First-principles data

[r²SCAN with HSE06 band edges] cubic Ga7AlAs8 (F-43m, #216), point defect Pt_i, alloy with ordered site occupancies (remark: a lower state may be missing; a further charge may be stable): highest stable charge = 1 e, lowest stable charge = 0.00 e
[DD-RSH-CAM] cubic MgZn3Se4 (P-43m, #215), point defect Hf_Mg, alloy with ordered site occupancies: highest stable charge = 2 e, lowest stable charge = 0.00 e
[r²SCAN+rVV10 with HSE06 band edges] tetragonal MgZnSe2 (P-4m2, #115), point defect Ru_Zn, alloy with ordered site occupancies (remark: a further charge may be stable): highest stable charge = 2 e, lowest stable charge = -1 e
[DD-RSH-CAM] cubic BAs (F-43m), Te on As's site (remark: a further charge may be stable; this method missed its lab check): highest stable charge = 1 e, lowest stable charge = 0.00 e
[DFT-HSE06] rhombohedral YOF (R-3m, #166), point defect Be_Y (remark: the carriers may be the host's own; a charge may not be stable; not checked against measurements): highest stable charge = 3 e
[r²SCAN+rVV10 with HSE06 band edges] orthorhombic Sb2Se3, point defect As_Se, 4c site, 5-fold coordinated by antimony, average site–Sb distance 3.00 Å (remark: a further charge may be stable; this method missed its lab check): highest stable charge = 5 e, lowest stable charge = -1 e
[r²SCAN with HSE06 band edges] baddeleyite-type HfO2, point defect Rh_Hf (remark: the carriers may be the host's own; a charge may not be stable; a further charge may be stable): highest stable charge = 2 e
[r²SCAN with HSE06 band edges] diamond cubic Si (Fd-3m), Fe on Si's site (remark: a further charge may be stable; a lower state may be missing; this method missed its lab check): highest stable charge = 1 e
[r²SCAN with HSE06 band edges] orthorhombic PbZrO3, point defect Cr_Zr (remark: a further charge may be stable; this method missed its lab check): highest stable charge = 2 e
[DD-RSH-CAM] galena (PbS) (Fm-3m), Sb on S's site (remark: this method missed its lab check): highest stable charge = 0.00 e, lowest stable charge = -1 e
[DFT-HSE06] Ge4SeS3 (P-1), Cr on Ge's site, an ordered alloy, on the 2i site with 2 S + 1 Se neighbours at a mean 2.48 Å (remark: a charge may not be stable; this method missed its lab check): highest stable charge = 1 e, lowest stable charge = -2 e
[DD-RSH-CAM] zinc-blende GaSb (F-43m), Bi on Ga's site (remark: a charge may not be stable): highest stable charge = 2 e
[DFT-HSE06] tetragonal perovskite BaTiO3, point defect As_O, site 1b, first coordination shell 2 × Ti, average site–Ti distance 2.05 Å (remark: the perfect host is probably unstable at 0 K; a further charge may be stable; not checked against measurements): highest stable charge = 7 e
[DD-RSH-CAM] HfSiO4 (I41/amd), W on Si's site (remark: a further charge may be stable): highest stable charge = 2 e, lowest stable charge = -4 e
[DD-RSH-CAM] Al2SbAs (P-4m2), interstitial K, an ordered alloy (remark: a lower state may be missing; this method missed its lab check): highest stable charge = 1 e, lowest stable charge = 0.00 e
[DFT-HSE06] cubic In3AlAs4 (P-43m, #215), point defect Nb_Al, alloy with ordered site occupancies (remark: a charge may not be stable): highest stable charge = 2 e
[DD-RSH-CAM] GaAlSb2 (P-4m2), Si on Sb's site, an ordered alloy (remark: this method missed its lab check): highest stable charge = 0.00 e, lowest stable charge = -1 e
[DFT-HSE06] MgZn7Se8 (F-43m), Bi on Zn's site, an ordered alloy, on the 4b site with 4 Se neighbours at a mean 2.47 Å (remark: a further charge may be stable): highest stable charge = 1 e, lowest stable charge = 0.00 e
[DD-RSH-CAM] monoclinic As2Se3 (C2/m, #12), point defect Au_As, at the 4i position with 3 Se nearest neighbours at 2.47 Å on average (remark: a lower state may be missing; a charge may not be stable; a further charge may be stable; this method missed its lab check): highest stable charge = 2 e
[DFT-HSE06] cubic Al8SbAs7 (F-43m, #216), point defect Sn_As, site 24g of an ordered alloy, 4 Al neighbours, ⟨d⟩ = 2.47 Å (remark: not checked against measurements): highest stable charge = 1 e, lowest stable charge = -1 e
[DFT-HSE06] zinc-blende ZnS (F-43m), Ta on Zn's site: highest stable charge = 3 e, lowest stable charge = 0.00 e
[r²SCAN with HSE06 band edges] Zn₄SeS₃ (P4̄3m), substitutional boron on the zinc site, ordered alloy (remark: a further charge may be stable; this method missed its lab check): highest stable charge = 1 e, lowest stable charge = -1 e
[DD-RSH-CAM] cubic GaAl3P4 (P-43m, #215), point defect Pt_i, alloy with ordered site occupancies (remark: a lower state may be missing; a charge may not be stable; this method missed its lab check): highest stable charge = 2 e
[r²SCAN with HSE06 band edges] luzonite Ga3AlAs4 (P-43m, #215), point defect Co_i, alloy with ordered site occupancies (remark: a lower state may be missing): highest stable charge = 1 e